Calculated properties

- Gd-doped polar orthorhombic HfO2 (Pca2₁) with Gd on 12.5% of cation sites and charge-compensating vacancies on 3.12% of O sites, (001) film at 0% biaxial strain, one quasi-random Hf28Gd4O62 cell, uniform polarization reversal with the polar and spacer layers swapping roles: DFT (r2SCAN) (remark: not checked against measurements) switching barrier 50.4 meV per formula unit, energy of the reversed state relative to the start, with the dopants left in place 45.0 meV per formula unit, spontaneous polarization (half the charge switched along c) 41.2 μC/cm²
- 4-atom Ir nucleus on F-covered α-Al2O3(0001) with an areal density of 15.3 bridging F atoms per nm², unreacted with the surface: r2SCAN+rVV10 (remark: this method missed its lab check) energy of the heaped or upright form less the flat-lying form 0.05 eV
- Ga2O3 (amorphous), O atom (bonded to 3 Ga; 3.46 Å from the defect) (the higher in coupling of 2 such) at interstitial H (charge +1; as a hydroxyl; nearest metals Ga at 2.3 Å, Ga at 2.3 Å, Ga at 2.5 Å, Ga at 2.5 Å and Ga at 3.1 Å): HSE06 on r2SCAN geometries (remark: such values missed their lab check; a learned potential made the glass) quadrupole coupling C_Q of ¹⁷O 6.92 MHz
- reaction Al(C2H5)(acac)* → Al(acac)* + C2H5* on Al/Cu-terminated θ-CuAl2(101), acac: acetylacetonate: RPBE//rev-vdW-DF2 (remark: this method puts whole depositions too far uphill) reaction energy (each species adsorbed separately) 0.56 eV
- the reaction Co(acac)2* → Co(CH3C(O)CHC(CH2)O)(acac)* + H* on Si-terminated CoSi2(111) precovered with 5.4 Cl per nm², 1.49 nm² cell, acac: acetylacetonate: harmonic transition-state theory on RPBE//rev-vdW-DF2 (remark: may be too fast, as any rise to the separated fragments isn't counted) log10 of the forward rate constant in s⁻¹ (200 °C) -0.6, log10 of the forward rate constant in s⁻¹ (300 °C) 1.5, log10 of the forward rate constant in s⁻¹ (400 °C) 2.9, log10 of the reaction probability per collision from the gas (300 °C, if the layer doesn't block it) -18.5
- gas-phase reaction Fe(C6H6)(chd) → Fe(C6H6) + chd, chd: 1,3-cyclohexadiene: CCSD(T)//PBE0-D3(BJ) (remark: not checked against measurements; a large T1 diagnostic; the program warned about an electronic state) bond dissociation enthalpy at 298 K 294.4 kJ/mol
- zinc-blende GaAs (F-43m), N on As's site next to a vacancy of As, charge +3, atom: Ga with 1 N at 1.97 Å and 2 As at 2.45 Å, 2.0 Å from the defect: r2SCAN ΔSCF (remark: such values missed their lab check, which had only other elements; one k-point can split like atoms by about 0.3 eV) initial-state part of the Ga 2p shift (relative to the perfect crystal) 1.38 eV
- non-crystalline In-Ga oxide of metal composition In:Ga = 3:1, O atom (bonded to 2 In and 1 Ga at 1.87 to 2.18 Å), defect-free, quenched sample 5: HSE06 on r2SCAN geometries (remark: such values missed their lab check; a learned potential made the glass) quadrupole coupling C_Q of ¹⁷O 5.03 MHz
- bare Ag(111) surface, Ti atom (in Cl3Ti; bonded to 3 Cl, and to 3 Ag of the surface) of the adsorbed product of the step TiCl4 → TiCl3* + Cl*, coverage 0.87 per nm²: RPBE ΔSCF on r2SCAN+rVV10 geometries (remark: not checked against measurements; the product may have lower forms; less sure for a transition metal in a compound) core-level Ti 2p3/2 binding-energy shift (relative to Ti bonded to 4 Cl in gaseous TiCl4, after adding the adsorbate-free surface's work function) -5.14 eV
- the reaction Si2H6* → SiH3SiH2* + H* on Ru/Si-terminated CsCl-type RuSi(110) precovered with 14.4 Si per nm², 0.97 nm² cell: optB88-vdW//rev-vdW-DF2 (remark: the same calculation in rev-vdW-DF2 missed its lab check on clean surfaces' barriers; the surface itself rearranges) reverse activation barrier from the separately adsorbed products 1.31 eV
- MoI4* → MoI3* + I* on Mo(110) already carrying 14.3 × 10¹⁴ Zn adatoms/cm², 1.12 nm² cell: harmonic transition-state theory on rev-vdW-DF2 (remark: this method missed its lab check on clean surfaces' barriers; may be too fast, as any rise to the separated fragments isn't counted) log10 of the forward rate constant in s⁻¹ (200 °C) 8.8, log10 of the forward rate constant in s⁻¹ (300 °C) 9.5, log10 of the forward rate constant in s⁻¹ (400 °C) 9.9, log10 of the reaction probability per collision from the gas (300 °C) 0.0
- non-crystalline In-Zn oxide of metal composition In:Zn = 1:2, Zn atom (bonded to 4 O at 1.92 to 2.04 Å), defect-free, quenched sample 5: HSE06 on r2SCAN geometries (remark: such values missed their lab check; a learned potential made the glass) quadrupole coupling C_Q of ⁶⁷Zn 20.0 MHz
- Si migration along the Σ9 (114)[1-10] symmetric tilt GB of bcc W: RPBE (remark: the same calculation in r2SCAN missed its lab check) segregation energy from its most stable site in bulk W (negative if bound) -1.53 eV
- HZO (Pc, monoclinic), S_{O} defect, polar orthorhombic phase, Hf and Zr in alternate (001) planes, charge +3, spin 1/2, on the O site with 2 Hf and 1 Zr at a mean 2.11 Å, about C1 symmetry, nucleus: Hf with 7 O at 2.06 to 2.35 Å and 1 S at 2.97 Å, 2.97 Å from the atom with the most spin: PBEsol on HSE06 geometries (remark: this charge is never the stable one) net spin on the atom (in its Voronoi cell) 0.002 electrons
- CF2/Ir(100) adsorption system: rev-vdW-DF2 shortest bond from adsorbate C to surface Ir 2.08 Å, F-C bond length within the adsorbate 1.36 Å
- amorphous InGaZnO4 with 6.9 OH per nm², band of the Ti-O stretch of OH bonded to Ga and Ti (mixed with the Ga-O stretch of O bonded to Ga and Ti; one mode per cell) at the reacting site after the step O-H* + TiCl4 → O-TiCl3* + HCl, 1.2 nm² cell: DFT-PBEsol (remark: one small patch, and a learned potential made the glass; the product may have lower forms) mean length of the stretching bonds 2.026 Å
- NH3* + Cl* → NH2* + HCl* reaction on η2-phase CuAl(001) (Al/Cu-terminated, b < c < a): RPBE//rev-vdW-DF2 (remark: not checked against measurements) reaction energy (each species adsorbed separately) 1.42 eV
- MgSe8Zn7 (F-43m, cubic), Ir_{Zn} defect, an ordered alloy, on the 4b site with 4 Se neighbours at a mean 2.47 Å: r2SCAN with HSE06 band edges zero phonon line (electron capture at charge +1) 1.66 eV, relaxation energy (electron capture at charge +1) 0.22 eV, mean phonon energy (electron capture at charge +1) 24 meV, lower bound on the Huang Rhys factor (electron capture at charge +1) 9.1, classical barrier to nonradiative capture (electron capture at charge +1) 2.30 eV, emission width at 300 K (electron capture at charge +1) 0.26 eV
- Ru(cymene)(chd) adsorbed on Ru(10-15) precovered with 0.6 cymene per nm², 1.69 nm² cell, chd: 1,3-cyclohexadiene, cymene: p-cymene: rev-vdW-DF2 (remark: an adsorbate's ring lies on the surface, and has nearly left its metal; it may split as it lands; the search may have missed a lower arrangement of the layer) shortest bond from adsorbate Ru to surface Ru 2.50 Å, shortest bond from adsorbate C to surface Ru 2.14 Å, longest C-C bond length within the adsorbate 1.54 Å, longest Ru-C bond length within the adsorbate 2.26 Å
- gaseous SiCl4(PMe3), name: tetrachloro(trimethylphosphine)silicon: G0W0@ωB97X-D3(BJ)//ωB97X-D3(BJ) binding energy of occupied level 13 (counted from the highest, with levels of like energy grouped) 19.2 eV
- Ge(100)-(2×1)-H phase with all dimers doubly occupied as H–Ge–Ge–H, band of the antisymmetric N-C stretch of CH3 bonded to N (one mode per cell) at the reacting site after the step Ge-H* + SiMe3(NMe2) → Ge-NMe2* + SiHMe3, 1.3 nm² cell: DFT-PBEsol (remark: not checked against measurements; the product may have lower forms; rough, from few k-points) infrared intensity (per cell, summed over both in-plane directions) 190 km/mol
- hexafluoroacetylacetone (enol) adsorbed on bare Cu(100), coverage 0.99 per nm², intact: vdW-DF2 (remark: the same calculation in r2SCAN+rVV10 missed its lab check) adsorption energy (negative if bound) -0.39 eV
- hydroxylated rutile SnO2(110), with 4.7 terminal OH and 4.7 bridging OH per nm², Zn atom (in C2H5Zn; bonded to C, and to 2 O of the surface) of the adsorbed product of the step O-H* + ZnEt2 → O-ZnEt* + C2H6, coverage 0.78 per nm²: r2SCAN ΔSCF on r2SCAN+rVV10 geometries (remark: its lab check passed, but had no case like this; its calibration, in a metal, may not carry over; the product may have lower forms) core-level Zn 2p3/2 binding energy (from the vacuum level of the adsorbate-free surface, calibrated to one measured line) 1027.23 eV
- reaction HfH(NH2)(Cp)* → HfH(NH2)* + (Cp)* on Hf/N-terminated HfN(100): RPBE//rev-vdW-DF2 (remark: a much lower path may exist; DFT didn't follow the whole path) activation barrier from the adsorbed reactant 1.77 eV
- amorphous oxide with a metal composition of In:Ga:Zn = 2:1:3, O atom (neighbours Zn at 1.98 Å (which has 4 O), Ga at 2.00 Å (5 O), Zn at 2.05 Å (4 O), In at 2.28 Å (6 O)), defect-free, quenched sample 6, 1 eV broadening, energy scale calibrated to ZnO's measured peak: LAK with a full core hole on r2SCAN geometries (remark: not checked against measurements; a learned potential made the glass) peak cross-section of the O K-edge absorption (1st of 4 peaks) 1.19 Mb, peak cross-section of the O K-edge absorption (2nd of 4 peaks) 1.19 Mb, peak cross-section of the O K-edge absorption (3rd of 4 peaks) 0.60 Mb, peak cross-section of the O K-edge absorption (4th of 4 peaks) 0.47 Mb
- monoclinic hafnium dioxide, (Ba_{Hf} + Ta_{Hf}) complex, charge -2, spin 1/2, about C1 symmetry, nucleus: Hf with 7 O at 2.04 to 2.24 Å, 4.02 Å from the atom with the most spin: r2SCAN on HSE06 geometries net spin on the atom (in its Voronoi cell) 0.006 electrons
- gallium(III) nitride (P63mc, hexagonal), lattice N atom given an initial recoil energy, wurtzite structure, bonded to 4 Ga, 192-atom cell at 0 K, kicked about 3° off the line of one of its bonds, away from that neighbour, 68° from pointing at a bonded neighbour, 107° from the c axis, on a line that passes 1.4 Å from the N atom 4.3 Å ahead, one trajectory after a recoil of 17.2 eV: r2SCAN molecular dynamics potential energy over the perfect crystal's (at 2.92 fs) 1.18 eV, potential energy over the perfect crystal's (at 3.66 fs) 1.65 eV, potential energy over the perfect crystal's (at 5.14 fs) 2.60 eV, potential energy over the perfect crystal's (at 8.24 fs) 4.73 eV, potential energy over the perfect crystal's (at 11.57 fs) 7.54 eV, potential energy over the perfect crystal's (at 17.44 fs) 10.49 eV
- non-crystalline In-Ga oxide of metal composition In:Ga = 1:5, In atom (bonded to 5 O; to 4 O without the defect; 3.83 Å from the defect) at interstitial H (charge -1; as H on metal; nearest metals Ga at 1.5 Å, In at 2.5 Å, Ga at 2.8 Å, Ga at 2.9 Å and Ga at 3.2 Å): HSE06 on r2SCAN geometries (remark: such values missed their lab check, which had only other elements; a learned potential made the glass; usually not the lowest form at this charge) quadrupole coupling C_Q of ¹¹⁵In -197 MHz
- thermal ALD of ZrSi2 on Si-terminated ZrSi2(021) (axes c < a < b) from ZrCpCl3, then Si3H8, doses: 10 Pa for 2 s then 100 Pa for 10 s, with 5 s purges: a mean-field microkinetic model on rev-vdW-DF2 (worse than guessing on published processes) (remark: this model missed its lab check; the model has no sink for the precursor's carbon, so any that stays limits growth; no growth of ZrSi2, with solid SiC favoured; that may be false, as this functional puts deposition too far uphill) net Si growth per cycle (100 °C) 0.00 atoms/nm², net Zr growth per cycle (100 °C) 0.00 atoms/nm², net Si growth per cycle (200 °C) 0.00 atoms/nm², net Zr growth per cycle (200 °C) 0.00 atoms/nm², net Si growth per cycle (300 °C) 0.0069 atoms/nm², net Zr growth per cycle (300 °C) 0.00 atoms/nm²
- the aqueous cleavage of the Si-O bond of Si(NH2)(OH)2-OSiH3 (a cluster model of silicon oxynitride) by HF2⁻ with NH4⁺, 3 further explicit waters, etchant at 1 mol/L, its parts already together, associative path: ωB97M-V/SMD//B3LYP-D4 (remark: this method missed its lab check) Gibbs energy of the product complex relative to the separated reactants (25 °C) -21.1 kJ/mol
- gaseous ScEt2(OH), name: diethyl(hydroxo)scandium: binary-encounter-Bethe (BEB) theory on G0W0 levels//ωB97X-D3(BJ) (remark: not checked against measurements) electron-impact ionization rate coefficient (Maxwellian electrons, kT = 2 eV) 8.6e-16 m³/s, electron-impact ionization rate coefficient (Maxwellian electrons, kT = 3 eV) 5.5e-15 m³/s, electron-impact ionization rate coefficient (Maxwellian electrons, kT = 5 eV) 3.1e-14 m³/s, electron-impact ionization rate coefficient (Maxwellian electrons, kT = 10 eV) 1.4e-13 m³/s
- wurtzite aluminum nitride (P63mc, hexagonal), (S_{N} + Sc_{Al}) complex, charge 0, spin 1/2, about Cs symmetry, nucleus: N with 3 Al at 1.83 to 1.85 Å and 1 Sc at 2.14 Å, 2.14 Å from the atom with the most spin: DD-PBE0 on HSE06 geometries isotropic ¹⁴N hyperfine coupling a -1.27 MHz, axial ¹⁴N hyperfine coupling b (A∥ = a + 2b) 1.24 MHz, quadrupole coupling eQVzz/h of ¹⁴N -0.82 MHz, net spin on the atom (in its Voronoi cell) 0.034 electrons